* Al2SnGeSe3S (Cm): OFR2 (remark: doubtful: the cell and its end members may not have kept one structure) mixing energy relative to Al2Sn2Se3S and Al2Ge2Se3S in the Fmm2 structure -2.181 meV per atom